DFT results

Ge_i in amorphous SiO2, net charge +1, Fermi energy at midgap, cell average over ground-state sites; PBEsol on r2SCAN geometries (remark: not checked against measurements; a learned potential made the glass); E_sol (ref. bulk Ge): 2.88 eV; solution energy relative to a free germanium atom: -1.27 eV
cubic nickel (Fm-3m, No. 225), O–vacancy complex, FM, O coordinated by 4 Ni, including the vacancy formation energy, relative to O2 gas; r2SCAN on rescaled RPBE geometries (remark: not checked against measurements; this functional tends to overestimate metals' moments); solution energy without ZPE correction: 0.68 eV; dissolution energy with RPBE zero-point correction: 0.69 eV
cubic nickel monoaluminide (Pm-3m, No. 221), S bound to the Ni vacancy, S coordination: 8 Al + 6 Ni, vacancy E_f included, S ref.: H2S with H2 evolved, Ni ref.: pure element; r2SCAN+rVV10 on rescaled r2SCAN geometries (remark: not checked against measurements); solution energy without ZPE correction: 2.68 eV; solution energy E_sol with r²SCAN ZPE: 2.56 eV
Ta2N (P-31m), F trapped at a vacancy of N, the lowest of the inequivalent N sites, F next to 4 Ta and 2 N, including the vacancy's formation, F taken from F2 gas, removed N referred to the pure element; PBEsol on rescaled r2SCAN geometries (remark: not checked against measurements); solution energy without ZPE correction: 2.59 eV; solution energy E_sol with r²SCAN ZPE: 2.65 eV
a-TiO2, one H2O molecule, min.-energy site, 1 cell, d(center–nearest atom) = 2.18 Å in pristine glass, min. contact d(H···O) = 1.60 Å; PBE0-D3(BJ) on r2SCAN+rVV10 geometries (remark: not checked against measurements; a learned potential made the glass; for the intact gas, which may also react with the glass); ΔE_sol (free gas → dissolved state, negative if exothermic): -0.52 eV
cubic ruthenium monosilicide (Pm-3m, No. 221), H bound to the Ru vacancy, H coordination: 1 Ru + 4 Si, incl. E_f of the Ru vacancy, μ_H from H2(g), μ_Ru from elemental Ru; r2SCAN (remark: not checked against measurements); solution energy without ZPE correction: 2.89 eV; E_sol (with ZPE): 2.95 eV
TiAlN2 (I41/amd), O trapped at a vacancy of N, O next to 3 Al and 3 Ti, including the vacancy's formation, O taken from O2 gas, removed N referred to the pure element; PBEsol on rescaled r2SCAN geometries (remark: not checked against measurements); solution energy without ZPE correction: -1.69 eV; solution energy E_sol with r²SCAN ZPE: -1.66 eV
hexagonal hafnium (P6_3/mmc, No. 194), H–vacancy complex, H coordination: 3 Hf, incl. E_f(vacancy), H source: H2 gas; RPBE on rescaled r2SCAN geometries (remark: not checked against measurements); solution energy without ZPE correction: 1.61 eV; solution energy E_sol with r²SCAN ZPE: 1.68 eV
RuAl (Pm-3m), interstitial H, most stable site, H next to 2 Ru and 2 Al, H taken from H2 gas; RPBE on rescaled r2SCAN geometries (remark: not checked against measurements); solution energy without ZPE correction: 0.50 eV; solution energy E_sol with r²SCAN ZPE: 0.61 eV
orthorhombic nickel monosilicide (Pnma, No. 62), Al(Si) defect; PBEsol on r2SCAN geometries (remark: not checked against measurements); solution energy of Al relative to bulk Al and bulk Si: 0.04 eV
FSG dielectric (SiOF) with [F] = 7 at.% (Si36F8O68), one Cl2 molecule, min.-energy site, 1 cell, d(center–nearest atom) = 3.38 Å in pristine glass, min. contact d(Cl···F) = 2.82 Å; PBE0-D3(BJ) on r2SCAN+rVV10 geometries (remark: not checked against measurements; the glass is a bond-switching model); ΔE_sol (free gas → dissolved state, negative if exothermic): -0.54 eV
Zn_i in amorphous Ta2O5, net charge +2, Fermi energy at midgap, cell average over ground-state sites; r2SCAN+rVV10 on r2SCAN geometries (remark: not checked against measurements; a learned potential made the glass); E_sol (ref. bulk Zn): -1.91 eV; solution energy relative to a free zinc atom: -3.60 eV
Sn_i in amorphous Ru50Ta50, relaxed from the largest voids, site-averaged; RPBE on r2SCAN geometries (remark: not checked against measurements; a learned potential made the glass); E_sol (ref. bulk Sn): 0.54 eV
non-crystalline SiOCN with 11 atom % H (represented by Si40O40N18C10H14), one Ar atom, min.-energy site, 1 cell, d(center–nearest atom) = 2.72 Å in pristine glass, min. contact d(Ar···H) = 2.73 Å; rev-vdW-DF2 on r2SCAN+rVV10 geometries (remark: not checked against measurements; the glass is a bond-switching model); ΔE_sol (free gas → dissolved state, negative if exothermic): -0.24 eV
Al_i in amorphous MgAl2O4, net charge 0, mean of per-cell minimum-energy sites; PBEsol on r2SCAN geometries (remark: not checked against measurements; a learned potential made the glass; an electronic state is unsure); E_sol (ref. bulk Al): 2.43 eV; solution energy relative to a free aluminum atom: -1.37 eV
an extra Mo atom in amorphous SiO2 with one OH group to six Si, charge 0, mean over cells' lowest sites; r2SCAN+rVV10 on r2SCAN geometries (remark: not checked against measurements; the glass is a bond-switching model); E_sol (ref. bulk Mo): 2.65 eV; solution energy relative to a free molybdenum atom: -3.34 eV
interstitial Co solute atom in organically modified silicate glass (SiCOH) with two methyl groups to every three Si, net charge -1, Fermi energy at midgap, cell average over ground-state sites; DD-PBE0 on r2SCAN geometries (remark: not checked against measurements; the glass is a bond-switching model); solution energy relative to a free cobalt atom: 2.47 eV
hexagonal tantalum diboride (P6/mmm, No. 191), Al(Ta) defect; optB86b-vdW on r2SCAN geometries (remark: not checked against measurements); solution energy of Al relative to bulk Al and bulk Ta: 2.05 eV
Cu_i in amorphous Ge2As3Se5, net charge +1, Fermi energy at midgap, cell average over ground-state sites; DD-PBE0 on r2SCAN geometries (remark: not checked against measurements; a learned potential made the glass; the guest binds to a flaw of the glass in some cells); solution energy relative to a free copper atom: -3.20 eV
organosilicate glass (SiCOH) with one methyl group to three Si (modelled as Si30C10O55H30), one He atom, at one cell's lowest site, centred 2.98 Å from the nearest atom of the undisturbed glass, closest contact He to O 2.99 Å; PBE0-D3(BJ) on r2SCAN+rVV10 geometries (remark: not checked against measurements; the glass is a bond-switching model); ΔE_sol (free gas → dissolved state, negative if exothermic): -0.05 eV
cubic hafnium nitride (Fm-3m, No. 225), Mn(i) defect; r2SCAN (remark: not checked against measurements); dissolution energy of Mn, referenced to bulk Mn: 7.84 eV
tetragonal Ru2Al3 (I4/mmm, No. 139), N bound to the Al vacancy, minimum-energy V_Al site, N neighbors: 1 Al + 4 Ru, incl. E_f(V_Al), μ_N from N2(g), μ_Al from elemental Al; RPBE on rescaled r2SCAN geometries (remark: not checked against measurements); solution energy without ZPE correction: 3.10 eV; solution energy E_sol with r²SCAN ZPE: 3.12 eV
an extra K atom in amorphous Ti37Al27C36, relaxed from the largest voids, mean over sites; PBEsol on r2SCAN geometries (remark: not checked against measurements; a learned potential made the glass; the glass settled further at some sites); E_sol (ref. bulk K): 2.75 eV
interstitial Co atom in organosilicate glass (SiCOH) with CH3:Si = 1:1, net charge +1, Fermi energy at midgap, cell average over ground-state sites; PBEsol on r2SCAN geometries (remark: not checked against measurements; the glass is a bond-switching model); E_sol (ref. bulk Co): 3.78 eV; solution energy relative to a free cobalt atom: -2.04 eV